Calculated properties

[transition-state theory on rev-vdW-DF2//r2SCAN+rVV10] amorphous SiO2 surface with an OH density of 4.1 nm⁻², reaction O-[C3H9Si]* + AlCl3 → O-AlCl2* + [C3H9Si]Cl at a full inhibitor layer of (dimethylamino)trimethylsilane (bound by SiMe3(NMe2) + H* → SiC3H9* + C2H7N; 2.8 per nm²), less one molecule per cell,, 1.45 nm² cell, gas at 10 Pa (remark: not checked against measurements; one patch of a glass that a learned potential made; the slab has a lower form; with estimated vibrations): log10(r_net / s⁻¹) per site at 150 °C, competing reactions neglected = -5.7, log10(r_net / s⁻¹) per site at 250 °C, competing reactions neglected = -3.3, log10(r_net / s⁻¹) per site at 350 °C, competing reactions neglected = -2.9